Calculated properties

We ran rev-vdW-DF2 on the reaction Cu(cyclo[CH2CH2CHCHCH2CHCHCH])* → Cu* + cyclo[CH2CH2CHCHCH2CHCHCH]* on Al-terminated θ-CuAl2(001) (remark: this method puts whole depositions too far uphill; the surface itself rearranges) and found that its ΔE of reaction with adsorbates at infinite separation is 0.14 eV.

We ran RPBE on Al–Lu vacancy pair in Al₃Lu [Pm3̄m, No. 221] (remark: the same calculation in r2SCAN missed its lab check on diffusion in compounds) and found that its effective defect formation energy in the stoichiometric compound at 300 °C is 2.22 eV.